DFT results

With PET-MAD-S 1.6 (machine-learned potential), we obtain for In4CSeS (Imma) a V/N of 24 A^3/atom.
With TPSS, we obtain for tetragonal perovskite NbKO3 ([110], [001] shear strain component = +5.4%) (remark: doubtful) a hole conductivity effective mass (directional harmonic mean) of 1.505 m_e.
Calculations on CrCsTe2 (R3m) ((0001) in-plane biaxial strain of -1%) with MACE-MPA-0 (machine-learned potential) yield a V/N of 33 A^3/atom.
With DFT-r2SCAN, we obtain for SnMgP2O8 (C2/m) (under biaxial strain of +1% in the (010) plane, other dimensions fixed) an energy relative to the unstrained structure of 0.797 meV/atom and an avg. in-plane stress (+ = tension) of 1.724 GPa.